Computed values

Calculations on the band of the symmetric N-C stretch of CH3 bonded to N (mixed with the rock of CH3 bonded to N; Si-N stretch of N bonded to two C and Si; the higher in wavenumber of 2 such; one mode per cell) at the reacting site after the step O-H* + SiMe2(NMe2)2 → O-SiMe(NMe2)2* + CH4 on low-cristobalite SiO2(101) (single-silanol coverage: 4.9 nm⁻²) (supercell cross-section 1.6 nm²) with rev-vdW-DF2 (remark: not checked against measurements; the product may have lower forms) yield an infrared intensity I_⊥ (per cell, field perpendicular to the surface plane) of 30 km/mol. With PBEsol, we obtain for the band of the rock of CH3 bonded to Ge (mixed with the scissor of GeH2 bonded to C and Si; the lower in wavenumber of 2 such; one mode per cell) at the reacting site after the step GeH3CH3(g) → GeH2CH3* + H* (at the two atoms of one dimer (bare Si and bare Si)) on pristine Si(001)(2×1) (supercell cross-section 2.4 nm²) (remark: not checked against measurements; the product may have lower forms) an infrared intensity I_⊥ (per cell, field perpendicular to the surface plane) of 56 km/mol. Calculations on the band of the Hf-O stretch of OH bonded to two Hf (mixed with the bend of OH bonded to two Hf; antisymmetric Hf-O stretch of O bonded to four Hf; the higher in wavenumber of 2 such; one mode per cell) at the reacting site after the step O-HfCl3* + H2O → O-HfCl2(OH)* + HCl (earlier: HfCl4 binds at O-H and loses Cl as HCl) on hydroxylated m-HfO2(-111) with 2.3 terminal and 2.3 bridging OH groups per nm² (supercell cross-section 1.3 nm²) with r2SCAN+rVV10 (remark: not checked against measurements; the product may have lower forms) yield an infrared intensity I_⊥ (per cell, field perpendicular to the surface plane) of 3.6 km/mol. With PBEsol, we obtain for the band of the wag of SiH2 bonded to two O (mixed with the antisymmetric Si-O stretch of O bonded to Ga and Si; one mode per cell) at the reacting site after the step O-H* + O-SiH2(NHtBu)* → (O)2SiH2* + tBuNH2 (earlier: SiH2(NHtBu)2 binds at O-H and loses NHtBu as tBuNH2) on amorphous InGaZnO4 slab bearing 6.9 OH per square nanometer of surface (supercell cross-section 1.2 nm²) (remark: not checked against measurements; one small patch, and a learned potential made the glass; the product may have lower forms; rough, from few k-points) a per-cell infrared absorption intensity summed over x and y in the surface plane of 310 km/mol. With PBEsol, we obtain for the band of the bend of NH bonded to two Si (mixed with the antisymmetric Si-N stretch of NH bonded to two Si; the higher in wavenumber of 2 such; one mode per cell) at the reacting site before the step N-H* + Hf(NMe2)4 → N-Hf(NMe2)3* + HNMe2 on amorphous Si3N4 surface terminated with 4.3 NH2 and 4.3 NH groups per nm² (supercell cross-section 1.2 nm²) (remark: not checked against measurements; one small patch, and a learned potential made the glass) an infrared intensity I_⊥ (per cell, field perpendicular to the surface plane) of 3.8 km/mol.